Q: What does PBEsol give for ScHfN$_{2}$ (space group P4/mmm)?
A: The phonon-limited resistivity at 300 K along the best direction is 8.72 μΩ cm, the ratio of the highest to the lowest resistivity by direction is 1.05, the phonon-limited resistivity at 77 K by Ziman's formula is 0.64 μΩ cm, the rise of the phonon-limited resistivity with temperature at 300 K is 0.480 % per K, the Drude lifetime of the electrons at 300 K is 11.4 fs and the plasma energy in PBEsol is 6.89 eV.

Task: estimate the PBEsol result for Co$_{4}$Ni$_{4}$Cu (space group I4/mmm).
Answer: phonon-limited resistivity at 300 K along the best direction 2.33 μΩ cm, mean spin polarisation of a current that phonons alone scatter 94 %, size of the mean spin polarisation of a current that phonons alone scatter 94 % and largest spin polarisation along any direction of a current that phonons alone scatter 95 %

Q: What does PBEsol give for Y$_{2}$Fe$_{15}$Ga$_{2}$ (space group R$\bar{3}$m)?
A: The phonon-limited resistivity at 300 K along the best direction is 66.84 μΩ cm, the mean spin polarisation of a current that phonons alone scatter is 40 %, the size of the mean spin polarisation of a current that phonons alone scatter is 40 % and the largest spin polarisation along any direction of a current that phonons alone scatter is 42 %.

Q: What does PBEsol give for Li$_{3}$Mn$_{4}$CoNi$_{4}$Ge$_{4}$ (space group P$\bar{4}$3m)?
A: The phonon-limited resistivity at 300 K along the best direction is 22.07 μΩ cm, the mean spin polarisation of a current that phonons alone scatter is 93 %, the size of the mean spin polarisation of a current that phonons alone scatter is 93 % and the largest spin polarisation along any direction of a current that phonons alone scatter is 93 %.

Task: estimate the PBEsol result for Sc$_{3}$ZnAl$_{7}$Ge (space group Pmmm).
Answer: phonon-limited resistivity at 300 K along the best direction 9.31 μΩ cm, ratio of the highest to the lowest resistivity by direction 1.26, phonon-limited resistivity at 77 K by Ziman's formula 1.08 μΩ cm, rise of the phonon-limited resistivity with temperature at 300 K 0.393 % per K, Drude lifetime of the electrons at 300 K 16.4 fs and plasma energy in PBEsol 5.34 eV

Q: What does r²SCAN give for MgCu$_{2}$Ge (space group I4$_{1}$/amd)?
A: The phonon-limited resistivity at 300 K along the best direction is 7.82 μΩ cm.

Q: What does PBEsol give for FeNi (space group I4$_{1}$/amd)?
A: The phonon-limited resistivity at 300 K along the best direction is 2.83 μΩ cm, the mean spin polarisation of a current that phonons alone scatter is 93 %, the size of the mean spin polarisation of a current that phonons alone scatter is 93 % and the largest spin polarisation along any direction of a current that phonons alone scatter is 94 %.

Q: What does PBEsol give for Sc$_{4}$AsSe$_{3}$ (space group I4/mmm)?
A: The phonon-limited resistivity at 300 K along the best direction is 21.87 μΩ cm, the ratio of the highest to the lowest resistivity by direction is 2.15, the phonon-limited resistivity at 77 K by Ziman's formula is 3.89 μΩ cm, the rise of the phonon-limited resistivity with temperature at 300 K is 0.365 % per K, the Drude lifetime of the electrons at 300 K is 8.2 fs and the plasma energy in PBEsol is 4.75 eV.

Q: What does r²SCAN give for LiNiGa (space group P$\bar{3}$m1) (spin-orbit: if heavy)?
A: The phonon-limited resistivity at 300 K along the best direction is 9.11 μΩ cm, the ratio of the highest to the lowest resistivity by direction is 1.03, the phonon-limited resistivity at 77 K by Ziman's formula in r2SCAN, with any correction for spin-orbit coupling is 1.44 μΩ cm, the rise of the phonon-limited resistivity with temperature at 300 K in r2SCAN, with any correction for spin-orbit coupling is 0.371 % per K, the Drude lifetime of the electrons at 300 K in r2SCAN, with any correction for spin-orbit coupling is 13.3 fs and the plasma energy in r2SCAN, with any correction for spin-orbit coupling is 6.30 eV.

Q: What does r²SCAN give for CsPt9AgGeAs2 (space group Amm2)?
A: The phonon-limited resistivity at 300 K along the best direction is 20.08 μΩ cm, the ratio of the highest to the lowest resistivity by direction is 22.01, the phonon-limited resistivity at 77 K by Ziman's formula in r2SCAN is 6.44 μΩ cm, the rise of the phonon-limited resistivity with temperature at 300 K in r2SCAN is 0.346 % per K, the Drude lifetime of the electrons at 300 K in r2SCAN is 13.9 fs and the plasma energy in r2SCAN is 3.35 eV.

Task: estimate the r²SCAN result for Cr$_{5}$B$_{3}$ (space group I4/mcm).
Answer: phonon-limited resistivity at 300 K along the best direction 22.98 μΩ cm

Q: What does r²SCAN give for Y$_{2}$Cu$_{2}$Ge$_{3}$ (space group Cmcm)?
A: The phonon-limited resistivity at 300 K along the best direction is 26.54 μΩ cm.

Q: What does PBEsol give for FeCo$_{2}$ (space group P$\bar{3}$m1)?
A: The phonon-limited resistivity at 300 K along the best direction is 3.02 μΩ cm, the mean spin polarisation of a current that phonons alone scatter is 95 %, the size of the mean spin polarisation of a current that phonons alone scatter is 95 % and the largest spin polarisation along any direction of a current that phonons alone scatter is 95 %.

Task: estimate the PBEsol result for τ-MnAl (space group P4/mmm).
Answer: phonon-limited resistivity at 300 K along the best direction 13.68 μΩ cm, size of the mean spin polarisation of a current that phonons alone scatter 0.00 % and largest spin polarisation along any direction of a current that phonons alone scatter 0.00 %

Task: estimate the r²SCAN result for Ca$_{3}$Al$_{2}$Ge$_{2}$ (space group Immm).
Answer: phonon-limited resistivity at 300 K along the best direction 31.70 μΩ cm, ratio of the highest to the lowest resistivity by direction 11.65, phonon-limited resistivity at 77 K by Ziman's formula in r2SCAN 7.33 μΩ cm, rise of the phonon-limited resistivity with temperature at 300 K in r2SCAN 0.366 % per K, Drude lifetime of the electrons at 300 K in r2SCAN 14.6 fs and plasma energy in r2SCAN 2.62 eV

Task: estimate the PBEsol result for MnOs$_{3}$B$_{8}$ (space group P6$_{3}$/mmc).
Answer: phonon-limited resistivity at 300 K along the best direction 8.22 μΩ cm, ratio of the highest to the lowest resistivity by direction 3.70, phonon-limited resistivity at 77 K by Ziman's formula 1.53 μΩ cm, rise of the phonon-limited resistivity with temperature at 300 K 0.422 % per K, Drude lifetime of the electrons at 300 K 19.2 fs and plasma energy in PBEsol 3.99 eV

Task: estimate the r²SCAN result for TlCu$_{2}$S$_{2}$ (space group I4/mmm).
Answer: phonon-limited resistivity at 300 K along the best direction 33.11 μΩ cm, ratio of the highest to the lowest resistivity by direction 2.92, phonon-limited resistivity at 77 K by Ziman's formula in r2SCAN 6.55 μΩ cm, rise of the phonon-limited resistivity with temperature at 300 K in r2SCAN 0.367 % per K, Drude lifetime of the electrons at 300 K in r2SCAN 13.8 fs and plasma energy in r2SCAN 2.89 eV

Task: estimate the r²SCAN result for CaRhIn$_{4}$ (space group Pmma).
Answer: phonon-limited resistivity at 300 K along the best direction 12.39 μΩ cm

Task: estimate the r²SCAN result for Mg$_{2}$Ni$_{9}$Zn$_{2}$Ga$_{6}$ (space group R$\bar{3}$m).
Answer: phonon-limited resistivity at 300 K along the best direction 4.91 μΩ cm, ratio of the highest to the lowest resistivity by direction 5.90, phonon-limited resistivity at 77 K by Ziman's formula in r2SCAN 1.67 μΩ cm, rise of the phonon-limited resistivity with temperature at 300 K in r2SCAN 0.365 % per K, Drude lifetime of the electrons at 300 K in r2SCAN 17.9 fs and plasma energy in r2SCAN 4.98 eV

Q: What does PBEsol give for AlCr2Te4 (space group Fd-3m)?
A: The phonon-limited resistivity at 300 K along the best direction is 66.93 μΩ cm.

Q: What does r²SCAN give for Y$_{2}$Au$_{3}$Al$_{5}$ (space group Ibam)?
A: The phonon-limited resistivity at 300 K along the best direction is 25.70 μΩ cm, the ratio of the highest to the lowest resistivity by direction is 1.16, the phonon-limited resistivity at 77 K by Ziman's formula in r2SCAN is 4.52 μΩ cm, the rise of the phonon-limited resistivity with temperature at 300 K in r2SCAN is 0.366 % per K, the Drude lifetime of the electrons at 300 K in r2SCAN is 12.1 fs and the plasma energy in r2SCAN is 3.86 eV.

Q: What does PBEsol give for ScMn3Co8Si4 (space group Pm-3m)?
A: The phonon-limited resistivity at 300 K along the best direction is 23.16 μΩ cm, the mean spin polarisation of a current that phonons alone scatter is 100 %, the size of the mean spin polarisation of a current that phonons alone scatter is 100 % and the largest spin polarisation along any direction of a current that phonons alone scatter is 100 %.

Q: What does PBEsol give for HfTaC$_{2}$ (space group R$\bar{3}$m)?
A: The phonon-limited resistivity at 300 K along the best direction is 13.38 μΩ cm, the ratio of the highest to the lowest resistivity by direction is 1.11, the phonon-limited resistivity at 77 K by Ziman's formula is 1.64 μΩ cm, the rise of the phonon-limited resistivity with temperature at 300 K is 0.452 % per K, the Drude lifetime of the electrons at 300 K is 8.6 fs and the plasma energy in PBEsol is 6.29 eV.

Q: What does PBEsol give for Na$_{2}$Sr$_{2}$N (space group P$\bar{3}$m1)?
A: The phonon-limited resistivity at 300 K along the best direction is 7.21 μΩ cm, the ratio of the highest to the lowest resistivity by direction is 71.88, the phonon-limited resistivity at 77 K by Ziman's formula is 2.04 μΩ cm, the rise of the phonon-limited resistivity with temperature at 300 K is 0.355 % per K, the Drude lifetime of the electrons at 300 K is 33.3 fs and the plasma energy in PBEsol is 3.70 eV.

Task: estimate the PBEsol result for KMn$_{7}$O$_{12}$ (space group Im$\bar{3}$).
Answer: phonon-limited resistivity at 300 K along the best direction 111.38 μΩ cm, mean spin polarisation of a current that phonons alone scatter 51 %, size of the mean spin polarisation of a current that phonons alone scatter 51 % and largest spin polarisation along any direction of a current that phonons alone scatter 51 %

Q: What does PBEsol give for Ti$_{5}$HgB$_{8}$ (space group P$\bar{6}$m2)?
A: The phonon-limited resistivity at 300 K along the best direction is 7.67 μΩ cm, the ratio of the highest to the lowest resistivity by direction is 7.26, the phonon-limited resistivity at 77 K by Ziman's formula is 1.13 μΩ cm, the rise of the phonon-limited resistivity with temperature at 300 K is 0.434 % per K, the Drude lifetime of the electrons at 300 K is 40.4 fs and the plasma energy in PBEsol is 3.35 eV.

Task: estimate the PBEsol result for Zr5Al3C7 (space group P3m1).
Answer: phonon-limited resistivity at 300 K along the best direction 18.58 μΩ cm, ratio of the highest to the lowest resistivity by direction 13.93, phonon-limited resistivity at 77 K by Ziman's formula 1.68 μΩ cm, rise of the phonon-limited resistivity with temperature at 300 K 0.491 % per K, Drude lifetime of the electrons at 300 K 23.8 fs and plasma energy in PBEsol 2.77 eV

Task: estimate the r²SCAN result for Na$_{2}$NiBeGa$_{4}$As$_{3}$ (space group R3m) (spin-orbit: if heavy).
Answer: phonon-limited resistivity at 300 K along the best direction 18.83 μΩ cm, ratio of the highest to the lowest resistivity by direction 640.85, phonon-limited resistivity at 77 K by Ziman's formula in r2SCAN, with any correction for spin-orbit coupling 4.38 μΩ cm, rise of the phonon-limited resistivity with temperature at 300 K in r2SCAN, with any correction for spin-orbit coupling 0.364 % per K, Drude lifetime of the electrons at 300 K in r2SCAN, with any correction for spin-orbit coupling 19.7 fs and plasma energy in r2SCAN, with any correction for spin-orbit coupling 2.97 eV

Task: estimate the r²SCAN result for Tb$_{2}$Au$_{2}$In (space group P4/mbm).
Answer: phonon-limited resistivity at 300 K along the best direction 32.84 μΩ cm

Q: What does r²SCAN give for Ti3Al7C2 (space group P-3m1)?
A: The phonon-limited resistivity at 300 K along the best direction is 9.91 μΩ cm, the ratio of the highest to the lowest resistivity by direction is 8.17, the phonon-limited resistivity at 77 K by Ziman's formula in r2SCAN is 1.53 μΩ cm, the rise of the phonon-limited resistivity with temperature at 300 K in r2SCAN is 0.396 % per K, the Drude lifetime of the electrons at 300 K in r2SCAN is 10.6 fs and the plasma energy in r2SCAN is 5.74 eV.

Q: What does r²SCAN give for BaB$_{3}$C$_{12}$N$_{3}$H (space group P$\bar{6}$) (spin-orbit: if heavy)?
A: The phonon-limited resistivity at 300 K along the best direction is 7.39 μΩ cm, the ratio of the highest to the lowest resistivity by direction is 638.41, the phonon-limited resistivity at 77 K by Ziman's formula in r2SCAN, with any correction for spin-orbit coupling is 1.32 μΩ cm, the rise of the phonon-limited resistivity with temperature at 300 K in r2SCAN, with any correction for spin-orbit coupling is 0.591 % per K, the Drude lifetime of the electrons at 300 K in r2SCAN, with any correction for spin-orbit coupling is 42.8 fs and the plasma energy in r2SCAN, with any correction for spin-orbit coupling is 3.21 eV.

Task: estimate the PBEsol result for Fe3ZnSn2 (space group P6/mmm).
Answer: phonon-limited resistivity at 300 K along the best direction 30.95 μΩ cm, size of the mean spin polarisation of a current that phonons alone scatter 0.00 % and largest spin polarisation along any direction of a current that phonons alone scatter 0.00 %